Computed values

Q: What does DFT-r2SCAN give for intermetallic Sr₂Pd₄Zn₃In (P4̄m2, tetragonal)?
A: The electrons per atom (filled shells, Pd 4d) is 9.6, the band centre from the Fermi level (filled shells, Pd 4d) is -3.05 eV, the electrons per atom (filled shells, Zn 3d) is 10, the band centre from the Fermi level (filled shells, Zn 3d) is -7.28 eV, the electrons per atom (filled shells, In 5s) is 1.5 and the band centre from the Fermi level (filled shells, In 5s) is -5.59 eV.